First-principles data

Compound; Space group; System; Theory; Result
MgZn3O4; Cm; (010) surface, ending in MgZn3O4 over MgZn3O4; DFT-r2SCAN; isotropic surface stress f (tensile positive) -0.6 N/m
Br1 Cl1 O1 V1; C2; -; r²SCAN+U+rVV10; "geometric thickness of one layer (without vdW radii) 3.52 Å; bulk layer spacing d 6.13 Å; minimum interatomic separation between neighbouring layers 3.71 Å"